When a Zn atom (bonded to 4 O at 1.93 to 2.06 Å; 5.5 Å into the amorphous InGaZnO4 from the interface) in a stack of amorphous InGaZnO₄ capped with amorphous SiO₂ is calculated with HSE06 (remark: one small model of the interface), the ground-state intrinsic atomic orbital (IAO) charge on the zinc atom is 1.50 e.
We ran HSE06 on a Zn atom (bonded to 3 O at 1.85 to 1.93 Å; 2.9 Å from the defect's centre; 1.5 Å into the amorphous In3GaZn2O8 from the interface) at an O vacancy with added H (charge +3; 0.3 Å into the amorphous HfO2 from the interface) in a stack of amorphous In₃GaZn₂O₈ capped with amorphous HfO₂ (remark: one small model of the interface; includes a wider rearrangement of the stack; atoms move off their sites; the passivant doesn't stay bonded at the defect) and found that its ground-state intrinsic atomic orbital (IAO) charge on the zinc atom is 1.49 e.